First-principles data

B₂PN (P4̄m2, No. 115) was studied in PBE, where its effective mass of electrons equals 0.29 mₑ.
Within vdW-DF-cx, In₄TeSe₂S (P3m1, No. 156) (remark: doubtful: the gap is so narrow that the bands may be inverted) is found to have an effective mass of electrons of 0.06 mₑ.
Within PBE+D3(BJ), CdInS₂Br (C2/m, No. 12) is found to have an effective mass of electrons of 0.49 mₑ.
InSc3N4 (I4/mmm) was studied in PBEsol, where its effective mass of electrons equals 0.28 mₑ.